First-principles data

Q: What does PBE give for AlB3P4 [P-43m] (+4.5% uniaxial strain along [111])?
A: The hole effective mass (harmonic mean over directions) is 0.309 m_e.

Q: What does PBE give for SrPbP [P-6m2]?
A: The formation energy from the elements is -0.44 eV/atom.

Task: estimate the PET-MAD-S 1.6 (machine-learned potential) result for Ga2BaH2 [P-3m1] (remark: without LO-TO splitting).
Answer: highest-frequency Γ mode without LO–TO splitting 1471 1/cm

Q: What does r²SCAN give for TaSi3C4 [P3m1] (+3% uniaxial strain along [11-20], other dimensions held)?
A: The density of states N(E) averaged over approximately EF ± 0.4 eV is 0.131 states/eV per atom, the E_strain is 13.14 meV per atom and the uniaxial tensile stress (negative in compression) is 12.27 GPa.

Task: estimate the PBE result for FeNi [C2/m] (-0.8% uniaxial strain along [001]).
Answer: maximum distance from Ni to its first-shell neighbors 2.587 Å and average lateral strain 0.237 %

Task: estimate the GFN1-xTB (tight binding) result for ordered GaP0.25As0.5Sb0.25 [Pm].
Answer: V/N 24.8 Å^3/atom

Q: What does HSE06@PBE give for SnSiO4 [P2] (at 3 GPa)?
A: The calculated lowest direct bandgap is 4.086 eV.

Q: What does PET-OMat-S (machine-learned potential) give for zincblende Sn0.5Ge0.5 (-1.5% biaxial strain in the (110) plane, other dimensions held)?
A: The E_strain is 4.715 meV per atom and the average in-plane normal stress (+ tensile, − compressive) is -1.764 GPa.

Task: estimate the r2SCAN+rVV10 result for Ta2ScLaS8 [Cm].
Answer: hole effective mass (harmonic mean over directions) 2.236 m_e

Task: estimate the PBE+D3(BJ) result for zirconium disulfide (ZrS2) [P6_3/mmc] (remark: doubtful).
Answer: density of states N(E) averaged over approximately EF ± 0.2 eV 0.167 states/eV per atom

Task: estimate the PBE+D3(BJ) result for Sb2SSe2 [P3m1] (at 3 GPa) (remark: doubtful: the gap is so narrow that the bands may be inverted).
Answer: electron band mass 0.22 m_e

Q: What does PBE+D3(BJ) give for CdI2-type hafnium disulfide?
A: The ρ is 6.244 g/cm^3, the average distance from each atom to its closest neighbor is 2.536 Å, the a is 3.598 Å, the c is 5.756 Å and the average of the 6 shortest interatomic distances from the Hf site is 2.536 Å.
In the lab, it shows a density of 6.03 g/cm³ and a = 3.632 Å (CdI2 type).

Task: estimate the PBE+D3 result for LaNaPI [P4/mmm] (on the lattice of NaLaAsI).
Answer: calculated lowest direct bandgap 0.145 eV

Q: What does HSE06@PBE give for BiLiK2Cl6 [P4/mmm]?
A: The calculated lowest direct bandgap is 2.029 eV.

Q: What does PBEsol give for MnNiCo2 [I4/mmm] (on the lattice of Co2NiAl)?
A: The density of states N(E) averaged over approximately EF ± 0.2 eV is 1.913 states/eV per atom, the mean magnitude of the group velocity on the Fermi surface is 1.820 10⁵ m/s, the spin polarization P close to the Fermi level is 7.18 % and the maximum local spin moment is 2.008 μ_B.

Task: estimate the LDA result for GeSe [Ibam] (remark: doubtful: it includes the strain energy of another functional's geometry).
Answer: total energy with respect to the NaCl-type structure 123.5 meV per atom